Formula  Symmetry  Case  Theory  Result
K₂ZnGeCl₆  R3, no. 146  +3% biaxial strain parallel to (101̄0), zero out-of-plane strain  DFT-r2SCAN  strain energy per atom 2.925 meV/atom; mean in-plane stress (negative in compression) 0.487 GPa
Y₃RuAl₃Sn₂  P6̄2m, no. 189  -  DFT-r2SCAN  E_form -0.76 eV per atom